[DFT (r2SCAN)] ZrSSe, 2D form (remark: doubtful): electron affinity = 5.07 eV
[WC] MoTe2, 2D form: electron affinity = 3.73 eV